Calculations on Sn3N4 (space group I-43d, cubic) with PBEsol yield a calculated min. direct gap of 0.297 eV. Experimentally, Sn3N4 (γ, spinel, Fd-3m) has a band gap of 1.6 eV (direct, approximate).

With PET-OMat-S (machine-learned potential), we obtain for Zn2HgCdS4 (space group P1, triclinic) (P1 ordering, 54% unlike pairs) an E_rel (reference: Cm ordering, 46% unlike pairs) of -19.90 meV per atom.